At the r2SCAN meta-GGA level, V3Ru [#223] (remark: without LO-TO splitting) shows a highest zone-center phonon of 351 cm⁻¹.